DFT results

Q: What does Boltzmann transport at a constant relaxation time (r2SCAN's bands fitted to HSE06's, with spin-orbit coupling) give for trigonal HfAl4C4 (space group P-3m1) (temperature: 300, bands: hse06, doping: 20)?
A: The Seebeck coefficient with 10²⁰ electrons per cm³ at 300 K from the bands alone is -150 μV/K, the conductivity mass with 10²⁰ electrons per cm³ at 300 K is 0.38 mₑ, the complexity factor with 10²⁰ electrons per cm³ at 300 K is 6.5, the peak power factor with electrons at 300 K for 10 fs is 17.4 μW/(cm K²), the peak power factor with electrons at 300 K for 10 fs along the best axis is 26.2 μW/(cm K²) and the ratio of the best axis's peak power factor with electrons at 300 K to the worst axis's at that doping is 43.4.